Computed values

B1 scandium nitride, (100) surface plane by PET-MAD, on structures that it relaxed and DFT didn't (remark: on (100), with the saddle 0.69 eV below the gas) -> H$_{2}$O dissociation barrier starting from the gas-phase molecule, with energies and relaxed structures from a machine-learned interatomic potential 0.00 eV
Y$_{2}$Ni$_{2}$Bi (No. 65), (010) surface plane by PET-MAD, on structures that it relaxed and DFT didn't (remark: on (010), with the saddle 0.47 eV below the gas) -> H$_{2}$O dissociation barrier starting from the gas-phase molecule, with energies and relaxed structures from a machine-learned interatomic potential 0.00 eV
TiNb3C4 (Cmmm), (201) surface by PET-MAD, on structures that it relaxed and DFT didn't (remark: on (201), O next to Ti, H to C and Ti) -> H$_{2}$O dissociation barrier starting from the gas-phase molecule, with energies and relaxed structures from a machine-learned interatomic potential 0.06 eV, energy barrier for H$_{2}$O(ads) dissociation from a machine learning force field (MLFF), with structures optimised by the same model 0.67 eV, transition-state energy E$_{TS}$ for dissociative adsorption of H$_{2}$O (ML force field for both relaxation and energies) 0.06 eV
Ta3Zn3C (Fd-3m), (111) surface by PET-MAD, on structures that it relaxed and DFT didn't (remark: on the Zn side of (111), with the saddle 0.56 eV below the gas) -> H$_{2}$O dissociation barrier starting from the gas-phase molecule, with energies and relaxed structures from a machine-learned interatomic potential 0.00 eV